Simulation summary

compound & system & method & remark & average position of the lowest Sc d state in the conduction band above E_VBM [eV] & minimum energy of the lowest Sc d level in the CB, measured from the valence band maximum [eV] & E_top of the lowest Sc d level in the CB above Ev [eV] & occupation of the lowest conduction-band Sc d level [%] & Sc weight of the lowest Sc d level in the conduction band [%] \\
\hline
GaAs (F-43m) with Sc on 3.12% of the Ga sites (6.9×10²⁰ cm⁻³) & periodic array of neutral dopants, at the undoped r2SCAN lattice, no spin-orbit coupling & HSE06 on r²SCAN geometries & not checked against measurements & 2.21 & 2.21 & 2.21 & 0.0 & 40 \\